crystal & symmetry & theory & density of states within about 0.2 eV of the Fermi energy [states/eV per atom] \\
\hline
CuNb$_{2}$Sb$_{3}$ & #115 & r2SCAN-L & 0.589 \\